gaseous GeH3(NCO) (name: (isocyanato)germane) was studied in binary-encounter-Bethe (BEB) theory on Hartree-Fock orbitals with an ωB97M-V threshold (remark: not checked against measurements), where its electron-impact TICS at 100 eV equals 8.01 Å², its electron-impact TICS at 200 eV equals 6.50 Å², its electron-impact TICS at 500 eV equals 3.88 Å² and its electron-impact TICS at 1000 eV equals 2.37 Å².

A C atom (bonded to 3 H and Al; one of 2 alike) of intact adsorbed AlMe2F on (101) surface of α-cristobalite SiO₂ with a single-silanol density of 4.9 nm⁻² (adsorbed at a surface density of 0.61 × 10¹⁴ per cm²) was studied in r²SCAN on r²SCAN+rVV10 geometries, where its C Bader charge (ground state) equals -0.77 e, its Bader charge of C with the core hole (hole charge included) equals -1.36 e and its Bader electrons gained by the adsorbate upon core-hole creation (overestimates the charge transfer) equals 0.06.

A W dopant on a Si site in zinc blende SiC (q = +2, defect density 1×10²⁰ cm⁻³, RTA at 300 K, without phonon-carrier scattering) was studied in HSE06 (partly with r²SCAN force constants) + T-matrix and Boltzmann transport (remark: the same calculation in r2SCAN missed its lab check on dopants that give free carriers; the defect's scattering is probably a little low; from a small supercell, whose images affect the defect strongly), where its frequency below which phonons carry 50% of the heat equals 3.1 THz and its phonon mean free path ℓ at which the normalised accumulated κ is 50% equals 130 nm.

Within RPBE on rescaled r²SCAN geometries, an unsupported (111) film with a thickness of 0.69 nm, made of Al [#225] (thickness: 3 atomic layers, top-side adsorbate: ordered F at 7.3 atoms/nm², temperature: 300 K, transport direction: [12̄1]) (remark: not checked against measurements; partly reconstructed from the ideal cut) is found to have a ballistic conductance per width G/W at -0.2 eV relative to the Fermi level of 12.5 G₀/nm, a ballistic conductance per width G/W at -0.1 eV relative to the Fermi level of 13.0 G₀/nm, a ballistic conductance per width G/W at +0.1 eV relative to the Fermi level of 14.0 G₀/nm and a ballistic conductance per width G/W at +0.2 eV relative to the Fermi level of 14.2 G₀/nm.